{"compound": "V2Al", "space_group": "Cmcm", "system": "+2% biaxial strain in the (010) plane", "method": "AM05", "electronic density of states near the Fermi level (within about 0.2 eV) [states/eV per atom]": 0.982}
{"compound": "Y2ZnSb4", "space_group": "P-4m2", "method": "DFT-PBEsol", "electronic density of states near the Fermi level (within about 0.2 eV) [states/eV per atom]": 0.337, "shear modulus (VRH average) [GPa]": 36.59, "Young's modulus E in the Hill approximation [GPa]": 92.88, "C11 [GPa]": 123.5, "C12 [GPa]": 58.91, "C13 [GPa]": 47.48}
{"compound": "orthorhombic V₅In", "space_group": "Cmmm, No. 65", "system": "lattice fixed to that of V₅Al", "method": "DFT-r2SCAN", "electronic density of states near the Fermi level (within about 0.2 eV) [states/eV per atom]": 0.746, "unscreened plasma energy averaged over polarisation directions [eV]": 3.499, "direction-averaged ρλ [10⁻¹⁶ Ω m²]": 12.53}
{"compound": "cubic aluminum monotelluride (AlTe)", "space_group": "Fm-3m, No. 225", "system": "-1.5% uniaxial deformation along [001]", "method": "DFT-HSE06", "electronic density of states near the Fermi level (within about 0.2 eV) [states/eV per atom]": 0.417, "mean Fermi speed [10⁵ m/s]": 10.04, "E(ε) − E(0) [meV per atom]": 2.556, "applied uniaxial stress (σ > 0 for tension) [GPa]": -1.781}